Computed values

PET-OMat-S (machine-learned potential) gives ZrNi2As2 (space group P-3m1, trigonal) (remark: without LO-TO splitting) a highest zone-center phonon of 265 cm⁻¹.
HSE gives InGa3As4 (space group Pmm2, orthorhombic) ((010) in-plane biaxial strain of +1%) a longest distance from As to its first shell of neighbours of 2.629 Å and a strain normal to the (010) plane of -0.528 %.
GGA-PBEsol gives Cd2SeO (space group Cm, monoclinic) (remark: doubtful: the cell and its end members may not have kept one structure) an energy of mixing from CdSe and CdO in the P63mc structure of 78.08 meV/atom.
MACE-MPA-0 (machine-learned potential) gives YRhAuIn (space group Pmmm, orthorhombic) (remark: doubtful: it relaxed to a cell whose proportions differ from the given one's by over 8%; without LO-TO splitting) a highest zone-center phonon of 168 cm⁻¹.
r²SCAN predicts that Au2CuPS4 (space group I-4, tetragonal) has an electron effective mass of 0.14 electron masses.
rev-vdW-DF2 predicts that Rh2InSn3 (space group Fmm2, orthorhombic) has a density of states within about 0.2 eV of the Fermi level of 0.459 states/eV per atom.
N12 gives Hf2SSeTe2 (space group Imm2, orthorhombic) a formation energy of -0.87 eV per atom.
r²SCAN gives Ti6HfAl (space group P-6m2, hexagonal) ((0001) in-plane biaxial strain of -0.5%) a volume of 17.6 Å³ per atom.
r²SCAN predicts that CdZn4S2Te3 (space group R3m, rhombohedral) has a hole mass (harmonic mean over directions) of 0.273 m_e.
HSE12s predicts that PdAuZn (space group I4mm, tetragonal) (remark: doubtful: it relaxed to a cell whose proportions differ from the given one's by over 8%) has a density of states within about 0.2 eV of the Fermi level of 0.276 states/eV per atom, a mean Fermi velocity of 10.20 10⁵ m/s, a shear modulus (Hill average) of 31.07 GPa, a Young's modulus (Hill average) of 86.61 GPa, an elastic constant C11 of 146.3 GPa and an elastic constant C12 of 130.9 GPa.
HSEsol+SOC predicts that LaNi2P2 (space group I4/mmm, tetragonal) ((001) in-plane biaxial strain of +1%) has a density of states within about 0.2 eV of the Fermi level of 0.284 states/eV per atom.
GGA-PBEsol predicts that inverse Heusler Co2NiGa has a formation energy of -0.12 eV per atom.